Computed values

rVV10 gives GeS2Se2Sn (P3m1, trigonal) a Hill-averaged shear modulus G_H of 16.11 GPa, an isotropic Young's modulus in the Voigt–Reuss–Hill (VRH) scheme of 42.14 GPa, an elastic tensor component C11 of 98.33 GPa, an elastic tensor component C12 of 37.83 GPa, an elastic tensor component C13 of 21.55 GPa and an elastic tensor component C33 of 31.36 GPa.